Calculated properties

- actinium nitride [R3m, rhombohedral], (11-20) face: r2SCAN+rVV10 IP 2.41 eV
- InAl3As4 [I-42m, tetragonal], (102) face: r2SCAN+rVV10 IP 5.54 eV
- MgAu2O4 [P2_1/c, monoclinic], (100) face: DFT (r2SCAN) IP 6.27 eV
- Ba4ScSnSb2O12 [R-3m, rhombohedral], (0001) face: DFT-PBEsol IP 5.00 eV
- Sc2WO6 [P4_2/mnm, tetragonal], (110) face: DFT (r2SCAN) IP 7.37 eV
- YBiO3 [R-3, rhombohedral], (0001) face: DFT (r2SCAN) IP 4.83 eV
- BaBi3O4SeI [Pmn2_1, orthorhombic], (010) face: DFT (r2SCAN) IP 6.09 eV
- ScTeI [Pmmn, orthorhombic], (001) face: r2SCAN+D4 IP 5.49 eV